When BeTe (F-43m) is measured, the smallest direct gap is 4.2 eV.
Task: estimate the HSE result for BeTe (F-43m).
Answer: calculated lowest direct bandgap 4.498 eV

Task: estimate the HSE result for Ca2STe (P4/mmm).
Answer: calculated lowest direct bandgap 2.663 eV